{"formula": "m-HfO2", "case": "pair made of Sn replacing Hf and F replacing O, charge 0, spin 1/2, on the O site with 3 Hf at a mean 2.08 Å, about C1 symmetry, nucleus: Hf with 7 O at 2.01 to 2.29 Å, 3.84 Å from the atom with the most spin", "xc": "HSE06", "remark": "this charge is never the stable one; the isotropic part lacks core polarization", "¹⁷⁷Hf isotropic hyperfine parameter a_iso [MHz]": 7.19, "dipolar ¹⁷⁷Hf hyperfine coupling constant T (A∥ = a_iso + 2T) [MHz]": 0.54}